DFT results

tetragonal Ti₂TaSi₂ (No. 127), (100) surface plane, 10.0 Å slab | r2SCAN | ⟨dNN⟩: 2.507 angstrom | z_max − z_min of the slab's atomic positions: 8.674 angstrom | minimum interatomic distance: 2.399 angstrom
W3P (C2), S substituting for P, 1 in 8 | SOGGA | density of electronic states g(E) within roughly 0.4 eV on either side of the Fermi level: 0.592 states/eV per atom
tetragonal TiRuPtAl (No. 99), (110) surface plane, 11.1 Å slab | r2SCAN+D3(BJ) | surface energy: 2.09 J/m²
hexagonal Co₄PdNi (No. 187), neutral vacancy on the Pd sublattice, supercell of 54 atoms | MVS (remark: doubtful) | total spin magnetic moment of the cell: 75.65 Bohr magnetons
rhombohedral Ge₃C (No. 166), (112̄0) surface plane, 9.1 Å slab | HSE06 | theoretical bandgap energy: 0.00 eV
rhombohedral Sc₄Ru₂GaSn (No. 166), Cd-for-Ga substitution, 1 out of 4 | PBEsol | density of electronic states g(E) within roughly 0.4 eV on either side of the Fermi level: 0.519 states/eV per atom
trigonal Nb₃WCr₈ (No. 156), Zr-for-Nb substitution (next to 12 Cr, 3 Nb and 1 W), 1 out of 9 | PET-OMAD-S (machine-learned potential) | substitution energy E_sub: 0.04 eV
YbAgO2 (R-3m), neutral Yb vacancy, 28-atom cell | r2SCAN (remark: doubtful) | density of electronic states g(E) within roughly 0.4 eV on either side of the Fermi level: 1.906 states/eV per atom
monoclinic Y₃BiTe₂ (No. 12), (010) surface plane, 13.0 Å slab | PBEsol | surface energy: 0.79 J/m²
trigonal Sr₆Pt₂Au (No. 162), (112̄0) surface plane, 3.7 Å slab | r2SCAN+SOC | density of electronic states g(E) within roughly 0.2 eV on either side of the Fermi level: 0.629 states/eV per atom
triclinic LiPVO₄F (No. 2) | HSE06 (remark: doubtful) | theoretical width of the largest electronic gap close to EF: 3.097 eV
orthorhombic Sn₂SbSe₄ (No. 43), (100) surface plane, 3.5 Å slab | PBEsol | surface energy: 0.31 J/m²
orthorhombic TaMo₂W₆ (No. 44) | PBEsol | theoretical bandgap energy: 0.00 eV
A15 V3Ge (Pm-3n), Cr substituting for V, 1 in 24 | r2SCAN+SOC | density of electronic states g(E) within roughly 0.4 eV on either side of the Fermi level: 1.155 states/eV per atom
tetragonal Pt₃Ag₂ (No. 139), (001) surface plane, 10.1 Å slab | optB88-vdW (remark: doubtful: it includes the strain energy of another functional's geometry) | surface energy: 1.13 J/m²
tetragonal Hg₂Zn₅Te₇ (No. 119), Bi-for-Zn substitution (site 1 of 3), 1 out of 10 | HSE06 | theoretical width of the largest electronic gap close to EF: 0.842 eV | theoretical gap between the highest occupied and lowest unoccupied levels: 0.000 eV